- Ti6MnP2 in P-62m, No. 189: r²SCAN mean Bader basin volume (Ti) 11.6 Å³, mean Bader basin volume (Mn) 21.3 Å³, mean Bader basin volume (P) 21.9 Å³
- TlCoPaS3 in Cmcm, No. 63: r²SCAN mean Bader basin volume (Tl) 29.6 Å³, mean Bader basin volume (Co) 12.9 Å³, mean Bader basin volume (Pa) 19.0 Å³, mean Bader basin volume (S) 26.3 Å³
- Tl3InSb2Se6 in C2/m, No. 12: r2SCAN+rVV10 mean Bader basin volume (Tl) 29.9 Å³, mean Bader basin volume (In) 17.2 Å³, mean Bader basin volume (Sb) 22.4 Å³, mean Bader basin volume (Se) 30.2 Å³
- GaCrTe3 in P21/m: r2SCAN+rVV10 mean Bader basin volume (Ga) 18.0 Å³, mean Bader basin volume (Cr) 12.6 Å³, mean Bader basin volume (Te) 39.2 Å³
- YRh3Si2 in P6/mmm, No. 191: r²SCAN mean Bader basin volume (Y) 15.1 Å³, mean Bader basin volume (Rh) 18.9 Å³, mean Bader basin volume (Si) 11.7 Å³
- SmPtSi in I4_1md, No. 109: r²SCAN mean Bader basin volume (Sm) 18.1 Å³, mean Bader basin volume (Pt) 27.3 Å³, mean Bader basin volume (Si) 16.8 Å³
- NaSbP2S6 in P2_1/c, No. 14: r²SCAN mean Bader basin volume (Na) 10.3 Å³, mean Bader basin volume (Sb) 21.4 Å³, mean Bader basin volume (P) 10.9 Å³, mean Bader basin volume (S) 29.7 Å³
- Sr2Sn2N in P21/m: r2SCAN+rVV10 mean Bader basin volume (Sr) 20.5 Å³, mean Bader basin volume (Sn) 37.2 Å³, mean Bader basin volume (N) 20.8 Å³
- Cu2GaSe2S in Cc, No. 9: r²SCAN mean Bader basin volume (Cu) 14.1 Å³, mean Bader basin volume (Ga) 14.0 Å³, mean Bader basin volume (Se) 27.6 Å³, mean Bader basin volume (S) 23.7 Å³
- Ba2Ta5O9 in P4/mmm: r²SCAN mean Bader basin volume (Ba) 21.5 Å³, mean Bader basin volume (Ta) 12.0 Å³, mean Bader basin volume (O) 12.1 Å³
- Li5Mn3Fe2O10 in P-1, No. 2: r2SCAN+U mean Bader basin volume (Li) 3.0 Å³, mean Bader basin volume (Mn) 7.7 Å³, mean Bader basin volume (Fe) 7.6 Å³, mean Bader basin volume (O) 12.9 Å³
- L12 hafnium trialuminide: r²SCAN mean Bader basin volume (Hf) 17.1 Å³, mean Bader basin volume (Al) 16.6 Å³
- BaCuTe2Se4 in I-42m, No. 121: r2SCAN+rVV10 mean Bader basin volume (Ba) 27.0 Å³, mean Bader basin volume (Cu) 14.7 Å³, mean Bader basin volume (Te) 29.9 Å³, mean Bader basin volume (Se) 29.1 Å³
- InGeF5 in Immm, No. 71: r²SCAN mean Bader basin volume (In) 11.1 Å³, mean Bader basin volume (Ge) 15.9 Å³, mean Bader basin volume (F) 16.9 Å³
- CaMnSe2 in R-3m: r²SCAN mean Bader basin volume (Ca) 13.6 Å³, mean Bader basin volume (Mn) 13.0 Å³, mean Bader basin volume (Se) 32.8 Å³
- Y4Cu3O4S4 in I-42m, No. 121: r²SCAN mean Bader basin volume (Y) 13.2 Å³, mean Bader basin volume (Cu) 12.6 Å³, mean Bader basin volume (O) 12.3 Å³, mean Bader basin volume (S) 24.6 Å³
- K3Y(AsO4)2 in P-3m1: r²SCAN mean Bader basin volume (K) 19.2 Å³, mean Bader basin volume (Y) 12.2 Å³, mean Bader basin volume (As) 7.8 Å³, mean Bader basin volume (O) 17.2 Å³
- HfSbTe in Immm, No. 71: r2SCAN+rVV10 mean Bader basin volume (Hf) 15.0 Å³, mean Bader basin volume (Sb) 28.6 Å³, mean Bader basin volume (Te) 31.6 Å³
- YIrIn5 in P4/mmm, No. 123: r²SCAN mean Bader basin volume (Y) 16.9 Å³, mean Bader basin volume (Ir) 24.7 Å³, mean Bader basin volume (In) 23.8 Å³
- Sr2Sb2S5 in P2_1/c, No. 14: r2SCAN+rVV10 mean Bader basin volume (Sr) 18.9 Å³, mean Bader basin volume (Sb) 26.6 Å³, mean Bader basin volume (S) 31.8 Å³
- BaSi(BO3)2 in R-3, No. 148: r²SCAN mean Bader basin volume (Ba) 23.4 Å³, mean Bader basin volume (Si) 2.5 Å³, mean Bader basin volume (B) 1.6 Å³, mean Bader basin volume (O) 13.5 Å³
- ordered Ta2.5Nb2.5Rh in C2/m, No. 12: r²SCAN mean Bader basin volume (Ta) 17.4 Å³, mean Bader basin volume (Nb) 16.0 Å³, mean Bader basin volume (Rh) 19.9 Å³
- YTi2Si2 in I4/mmm, No. 139: r²SCAN mean Bader basin volume (Y) 15.7 Å³, mean Bader basin volume (Ti) 13.0 Å³, mean Bader basin volume (Si) 25.4 Å³
- Sc4AsP2Se in P2/m, No. 10: r²SCAN mean Bader basin volume (Sc) 10.8 Å³, mean Bader basin volume (As) 29.5 Å³, mean Bader basin volume (P) 27.6 Å³, mean Bader basin volume (Se) 28.5 Å³